{"compound": "Ru12AlGa2", "space_group": "I4/m", "method": "DFT (LDA)", "remark": "doubtful: it includes the strain energy of another functional's geometry", "formation energy referenced to the I4/m phases of Ru4Ga and Ru4Al [meV atom⁻¹]": -1.241}